{"compound": "gas-phase reaction VCl3(NHMe) → VCl3 + NHMe", "method": "r2SCAN-D4//PBE0-D3(BJ)", "remark": "not checked against measurements", "bond dissociation enthalpy at 298 K [kJ/mol]": 295.3}
{"compound": "SrAg", "space_group": "Pnma", "system": "r2SCAN structure, axes b < c < a", "method": "r2SCAN with spin–orbit coupling + Boltzmann transport with a constant relaxation time", "remark": "the same calculation in r2SCAN missed its lab check on Hall coefficients for a constant mean free path", "ordinary weak-field Hall coefficient at 295 K (negative if electron-like) (field along a) [×10⁻¹⁰ m³/C]": 3.66, "ordinary weak-field Hall coefficient at 295 K (negative if electron-like) (field along b) [×10⁻¹⁰ m³/C]": -2.08, "ordinary weak-field Hall coefficient at 295 K (negative if electron-like) (field along c) [×10⁻¹⁰ m³/C]": 1.52, "ordinary weak-field Hall coefficient at 295 K (negative if electron-like) (averaged over directions) [×10⁻¹⁰ m³/C]": 1.03}
{"compound": "SrHfO₃ crystallized in a perovskite lattice", "system": "biaxially strained (110) film, ε = +2%, Pnma structure, pseudocubic axes a_pc ≤ b_pc", "method": "r2SCAN+rVV10", "remark": "this method missed its lab check; r2SCAN+rVV10 missed a lab check of how strain shifts anatase's soft mode", "soft-mode frequency along a [cm-1]": 213, "soft-mode frequency along b [cm-1]": 213, "soft-mode frequency along c [cm-1]": 124, "soft-mode share of the ionic permittivity along a": 0.13, "soft-mode share of the ionic permittivity along b": 0.13, "soft-mode share of the ionic permittivity along c": 0.28}
{"compound": "N₂O adsorbed on the bare (0001) facet of Ti", "system": "coverage 0.84 × 10¹⁴ cm⁻², molecular state", "method": "r2SCAN+rVV10", "remark": "this method missed its lab check; the slab's magnetism is unchecked; the slab's magnetism is probably much exaggerated; at best metastable, as a reacted form is lower in r2SCAN+rVV10", "adsorption energy (negative if bound) [eV]": -4.78}
{"compound": "Ni₂Al₃", "space_group": "P3̄m1, #164", "system": "diffusion of interstitial H, rate-limiting transition state for 3D diffusion, H with 2 Al and 2 Ni neighbors", "method": "r2SCAN", "remark": "rough, from a coarse k-mesh", "relaxation volume [Å³]": 3.2}
{"compound": "the aqueous cleavage of the Si-N bond of Si(NH2)2(OH)-NHSiH3 (a cluster model of silicon nitride) by H3PO4", "system": "3 further explicit waters, etchant at 1 mol/L, an alternative to the lowest path found, associative path", "method": "r2SCAN-D4/SMD//B3LYP-D4", "remark": "this method missed its lab check; ωB97M-V's Si-N barriers are far below those from measured etch rates", "Gibbs energy barrier at 25 °C (largest rise from the reactants or any minimum reached first) [kJ/mol]": 47.5}
{"compound": "gaseous SiHF2Br", "system": "name: bromodifluorosilane", "method": "ωB97X-D3(BJ)", "Si-H distance [Å]": 1.463, "Si-F distance (center to ligand) [Å]": 1.583, "Si-Br distance [Å]": 2.178, "Br-Si-F angle [degrees]": 109, "Br-Si-H angle [degrees]": 112, "F-Si-F angle [degrees]": 108}
{"compound": "the rock-salt TiC(001) / fcc Rh(111) junction", "system": "listed from the bottom up, matched at 10:15 surface cells, strained by up to 1%, each crystal's close-packed rows turned from the last one's by 4°", "method": "RPBE", "remark": "the same calculation in r2SCAN missed its lab check; an idealized interface", "work of adhesion (between the lower TiC and the upper Rh) [J/m²]": 2.29}